Calculated properties

monoclinic zirconium dioxide, scandium-chlorine pair (Sc$_{\mathrm{Zr}}$–Cl$_{\mathrm{O}}$), charge +1, spin 1/2, on the O site with 3 Zr at a mean 2.09 Å, about C1 symmetry, nucleus: Sc with 6 O at 2.01 to 2.30 Å and 1 Cl at 2.41 Å, part of the defect, 2.3 Å from the atom with the most spin / PBEsol on HSE06 geometries (remark: not checked against measurements; this charge is never the stable one; the sign means little, as η is near 1) / quadrupole coupling eQVzz/h of ⁴⁵Sc 17.2 MHz
4H-SiC (space group P63mc), Mg on Si's site next to Sc on Si's site, 4H polytype, charge -1, spin 1, on the hexagonal site of Si and the quasi-cubic site of Si, about C1 symmetry, nucleus: Sc with 4 C at 2.10 to 2.18 Å, part of the defect, 2.1 Å from the atom with the most spin / r2SCAN on HSE06 geometries (remark: not checked against measurements; the ground state is unsure) / quadrupole coupling eQVzz/h of ⁴⁵Sc 9.56 MHz
monoclinic HfO2 (space group P21/c), Sc on Hf's site next to W on Hf's site, charge -1, spin 1, about C1 symmetry, nucleus: Sc with 7 O at 2.07 to 2.35 Å, part of the defect, 3.25 Å from the atom with the most spin / DD-PBE0 on HSE06 geometries (remark: not checked against measurements) / quadrupole coupling eQVzz/h of ⁴⁵Sc -9.81 MHz
gallium nitride, scandium-calcium pair (Sc$_{\mathrm{Ga}}$–Ca$_{\mathrm{Ga}}$), charge 0, spin 1/2, about C1 symmetry, nucleus: Sc with 4 N at 2.01 to 2.08 Å, part of the defect, 4.9 Å from the atom with the most spin / DD-PBE0 on HSE06 geometries (remark: not checked against measurements) / quadrupole coupling eQVzz/h of ⁴⁵Sc 8.94 MHz
aluminum nitride, scandium-beryllium pair (Sc$_{\mathrm{Al}}$–Be$_{\mathrm{Al}}$), charge +1, spin 1, about C1 symmetry, nucleus: Sc with 4 N at 2.02 to 2.14 Å, part of the defect, 3.77 Å from the atom with the most spin / DD-PBE0 on HSE06 geometries (remark: not checked against measurements) / quadrupole coupling eQVzz/h of ⁴⁵Sc -19.1 MHz